Computed values

Compound	Space group	Case	Theory	Remark	Surface energy [J/m2]
LiZrRhSn	F-43m	(110) face, 9.0 Å thick film	PET-OMAD-S (machine-learned potential)	-	1.54
BaNiGe	Cmce	(001) face, 3.9 Å thick film	optPBE-vdW	doubtful: it includes the strain energy of another functional's geometry	0.91
Fr2AsOF5	I4mm	(100) surface, 6.4 Å film	SCAN	doubtful: it includes the strain energy of another functional's geometry	0.15
V5MnRu6	Cmmm	(010) face, 18.9 Å thick film	PBEsol	not the ground state	2.83